At the r2SCAN+rVV10//rev-vdW-DF2 level, Rh(acac)(CO)2* → Rh(acac)(CO)* + CO* on Rh(211)/CH3 (5.6 CH3 per nm²) (1.78 nm² cell, acac: acetylacetonate) (remark: the same calculation in rev-vdW-DF2 missed its lab check on clean surfaces' barriers; the slab's lower magnetic state isn't used) shows a barrier height from the adsorbed reactant to the transition state of 0.21 eV, a transition-state energy referenced to the vapour-phase reactant of -2.76 eV and a ΔE_a,app (covered − clean), with gas-phase reference states of 1.88 eV.